Computed values

LAK on r2SCAN geometries gives an O atom (neighbours Ga at 1.82 Å (which has 4 O), Zn at 1.92 Å (4 O), Zn at 1.95 Å (3 O); 3.47 Å from the defect) at an O vacancy (charge 0; the missing O was bonded to 2 In and 2 Zn; nearest metals Zn at 1.7 Å, In at 2.2 Å, In at 2.6 Å, Zn at 3.0 Å and Ga at 3.1 Å) in non-crystalline In–Ga–Zn oxide with [In]:[Ga]:[Zn] = 1:1:2 (remark: such values missed their lab check; a learned potential made the glass) a ¹⁷O quadrupolar coupling constant C_Q of 3.49 MHz and a η (EFG) of 0.75.

r2SCAN+rVV10 on rescaled PBEsol geometries gives the [11̄1] step on the (110) surface of moly disilicide (C11b structure, unreconstructed, one layer high, from the vicinal (4 3 -1) surface with terraces 13.7 Å wide, third lowest-energy edge termination in PBEsol at midway chemical potentials, whose least coordinated atom is Mo with 5 neighbours, with 1 fewer Si atom per period than the crystal and its terraces would have) (remark: such dipoles came out smaller than the few measured ones) a step-edge dipole p_step per unit cell along the step (positive if the work function drops) of 0.430 D.

RPBE gives Zr_1 on Co(0001) a nearest-neighbour distance to Co at the preferred adsorption site of 2.38 Å, a had at the global-minimum site (zero at the clean surface's outermost atom) of 1.83 Å, a Bader charge at the most stable site of 1.02 e, a size of the adatom's Hirshfeld spin moment at its lowest-energy binding site of 0.80 Bohr magnetons and a ΔE(hcp − fcc) of -0.181 eV.

optB88-vdW//r2SCAN+rVV10 predicts that the reaction O-H* + MoO2Cl2 → O-MoO2Cl* + HCl at a full inhibitor layer of butanal (bound by butanal + H* → C4H9O*; 3.0 per nm²) on m-ZrO₂(1̄11) hydroxylated with 4.5 bridging OH nm⁻² (lateral cell area: 1.33 nm²) (remark: not checked against measurements; a lower path may exist; from a constrained structure, not a true saddle; the top may be a constrained point on the way into the layer) has a transition-state energy relative to the separated reactants of -0.42 eV and a shift of the transition-state energy by the inhibitor, inhibited less uninhibited surface, each at its best site of 1.45 eV.

HSE06-D3(BJ)//r2SCAN+rVV10 gives the reaction H2 → H* + H* (dissociative adsorption) on bare amorphous InGaZnO4 (1.16 nm² cell) (remark: a product with both H on O may be much lower; one patch of a glass that a learned potential made) a calculated final-state thin-slab band gap (products adsorbed, surface states included) of 2.86 eV.

HSE06 ΔSCF on r2SCAN geometries gives indium at the gallium position adjacent to a gallium self-interstitial (In_Ga–Gaᵢ) in β-gallium sesquioxide (charge +1, on the Ga site with 6 O at 1.94 to 2.07 Å, atom: Ga with 4 O at 1.86 to 2.13 Å and 1 Ga at 2.26 Å, part of the defect) (remark: such values missed their lab check, which had only other elements) a Ga 2p core-level binding energy shift relative to the average over Ga sites in the perfect crystal of -0.37 eV.

HISS gives platinum at the silicon position (Pt_Si) in zinc-blende Si₀.₅Ge₀.₅ (ordered alloy, total magnetic moment 2 μB for q = 0 and 1 μB for q = -1) (remark: the same atoms are lower as another defect; the spin is unsure; this method missed its lab check) a charge-state transition level (0/-) referenced to the VBM of 0.81 eV and a charge-state transition level (0/-) under the CBM of 0.54 eV.

r2SCAN ΔSCF on r2SCAN+rVV10 geometries predicts that a Si atom (in C3H11HfO3Si; bonded to O and 3 C) of the adsorbed product of the step Hf-O-H* + SiMe3(NMe2) → Hf-O-SiMe3* + HNMe2 (earlier: HfCl4 binds at O-H and loses Cl as HCl, then H2O replaces the grafted group's Cl with OH, releasing HCl (three times)) on α-cristobalite SiO2(101) with 4.9 single silanols per nm² (coverage 0.61 per nm²) (remark: not checked against measurements; the product may have lower forms) has a Si 2p3/2 BE shift relative to gas-phase TMSDMA (Si bonded to N and 3 C) of 0.27 eV, an initial-state part of the Si 2p3/2 shift (relative to Si bonded to N and 3 C in gaseous SiMe3(NMe2)) of 0.80 eV and a final-state (screening) part of the Si 2p3/2 shift (relative to Si bonded to N and 3 C in gaseous SiMe3(NMe2)) of -0.53 eV.

r2SCAN-D4//ωB97X-D3(BJ) predicts that the gas-phase dissociative electron attachment e⁻ + Mo(iPr)Cl5 → Mo(iPr)Cl4⁻ + Cl (remark: not checked against measurements) has a thermodynamic threshold (T = 0 K) of -1.61 eV.

PBE0-D3(BJ)/SMD//B3LYP-D4 gives the GeH₂(OH)-GeH₃ + F⁻ reaction in water (Ge-Ge cleavage, Ge cluster model) (1 M etchant plus 3 more explicit water molecules, associative channel, second alternative to the lowest channel identified) (remark: this method missed its lab check; rough, as a constrained structure stands in for a saddle; ωB97M-V's barriers for Ge and SiGe are far above those from measured etch rates) a Gibbs free energy of activation ΔG‡ at 25 °C for the greatest climb from the reactants or any previously reached minimum of 123.2 kJ mol⁻¹.

DFT (r2SCAN) gives Al₀.₆₇Sc₀.₃₃N (wurtzite), La content 8.33% of cation sites ((0001) film, in-plane biaxial strain +2%, a single quasi-random Al₂₈Sc₁₆La₄N₄₈ configuration) (remark: not checked against measurements) a stiffened longitudinal acoustic velocity along c of 7.93 km/s.

one-shot HSE06 on r2SCAN+rVV10 orbitals and geometries predicts that an unsupported (110) thin film of I41/amd anatase TiO₂ with a thickness of 13 metal-atom layers (clean surface) (remark: not checked against measurements; the k-mesh can miss a band edge) has an average ionization potential of the two surfaces of 7.96 eV.